Computed values

| crystal | symmetry | case | method | E_vac − EF [eV] |
|---|---|---|---|---|
| Mg2Pt3In | Cmmm | (151) surface | r2SCAN | 4.31 |